Crystal	Case	Functional	Remark	Result
chd* → cyclo[CH2CHCHCHCHCH]* + H* on Rh(111) with 6.0 Cl nm⁻² preadsorbed	1.01 nm² cell, chd: 1,3-cyclohexadiene	optB88-vdW//rev-vdW-DF2	the same calculation in rev-vdW-DF2 missed its lab check on clean surfaces' barriers; the layer rearranges into a higher form than its reference, and a lower one may exist	activation barrier from the adsorbed reactant 0.35 eV
the reaction Ir(CH2CHCH2)3* → Ir(CH2CHCH2)2(CH2CHCH)* + H* on Ir(211) precovered with 2.2 CH2CHCH2 per nm²	1.82 nm² cell	optB88-vdW//rev-vdW-DF2	the same calculation in rev-vdW-DF2 missed its lab check on clean surfaces' barriers	activation barrier from the adsorbed reactant 0.24 eV; energy of the transition state relative to the gas-phase reactant -2.24 eV; energy of the transition state less that on the clean surface, both relative to the gas 2.91 eV